ωB97M-V//r²SCAN+rVV10 gives the ligand transfer F* + BCl3 → Cl* + BFCl2, which hands Cl to a top Al atom (originally bonded to 5 F) on α-AlF3(01-12) at the pentacoordinated surface site (1.92 nm² surface cell) (remark: not checked against measurements) an energy of the most stable bound state found, relative to the separated reactants of -1.51 eV.